a substrate-free ZrO$_{2}$ film 8 cation layers thick, cut parallel to the (010) plane of the non-polar Pbcn crystal (indexed with a = 5.0 Å, b = 5.6 Å, c = 5.2 Å, no adsorbates) was studied in HSE06 on r2SCAN+rVV10 geometries (remark: not checked against measurements; the Pbcn crystal isn't quite a minimum; the film left that phase as it relaxed, and what it became depends on the search; the k-mesh can miss a band edge), where its ionization energy averaged over both surfaces equals 8.23 eV, its E$_{vac}$ − E$_{CBM}$ averaged over both faces equals 3.16 eV and its calculated energy gap (counting any surface states) equals 5.07 eV.

a free-standing HfO$_{2}$ slab (parent phase: polar orthorhombic Pca21, orientation: (100), cation layers: 4) (c-axis polarization, 2 H$_{2}$O added to each side of the slab, in-plane cell area 25 Å²) was studied in HSE06 on r2SCAN+rVV10 geometries (remark: not checked against measurements; sensitive to the arrangement of H; the k-mesh can miss a band edge), where its ionization energy averaged over both surfaces equals 6.77 eV, its E$_{vac}$ − E$_{CBM}$ averaged over both faces equals 0.69 eV and its calculated energy gap (counting any surface states) equals 6.08 eV.

Within one-shot HSE06 on r2SCAN+rVV10 orbitals and geometries, a free-standing (011) film of 4 cation layers cut from monoclinic (P21/c) Hf0.5Zr0.5O2 (Hf and Zr in alternate planes, bare) (remark: not checked against measurements; the k-mesh can miss a band edge) is found to have an ionization energy averaged over both surfaces of 7.18 eV, an E$_{vac}$ − E$_{CBM}$ averaged over both faces of 1.68 eV and a calculated energy gap (counting any surface states) of 5.50 eV.